Calculations on a nearest-neighbor Au(Si)–C(Si) pair in diamond cubic silicon (total magnetic moment 0 μB for q = +1 and 1 μB for q = 0) with HISS (remark: such values missed their lab check) yield a full width at half maximum of the emission band at 0 K for electron capture at charge +1 of 0.12 eV and a luminescence band width at 0 K for capture of a hole by the defect with charge 0 of 0.11 eV.

Calculations on the asymmetric 48.9° grain boundary (1 -4 0)/(-10 -2 7) (Σ51) in bcc Mo with GGA-PBEsol (remark: not checked against measurements) yield a GB energy of 2.18 J/m².

With B2GP-PLYP-D3(BJ)//ωB97X-D3(BJ), we obtain for the gas-phase dissociative electron attachment e⁻ + Sb(vinyl)Cl2 → Sb(vinyl)Cl⁻ + Cl (remark: not checked against measurements) a thermodynamic threshold energy at 0 K of 1.75 eV.

With PBEsol (partly with r2SCAN force constants) + T-matrix and Boltzmann transport, we obtain for the point defect H(O) in corundum (alumina) (q = -1, H relaxed off-site to a vacancy–interstitial-like geometry, no electron–phonon scattering, defect density 1e20 cm⁻³, T = 300 K, relaxation time approximation) (remark: the same calculation in r2SCAN missed its lab check on dopants that give free carriers; the defect's scattering is probably a little low) a frequency at which the cumulative κ_L reaches 50% of its total of 4.4 THz and a phonon MFP Λ at κ_cum/κ_L = 50% of 42 nm.